DFT results

Crystal; Space group; Case; Method; ⟨d_NN⟩ [Å]; Minimum first-shell coordination distance d_min of Ga [Å]; Maximum first-shell bond length around gallium [Å]
La3In2Ga; P-3m1; +1.5% uniaxial strain along [11-20], other dimensions held; r2SCAN meta-GGA; 3.342; 3.331; 3.384
In5GaAs3PSb2; P1; ε_biax = +2.4% in the (010) plane, all other strains zero; r2SCAN meta-GGA; 2.628; 2.468; 2.555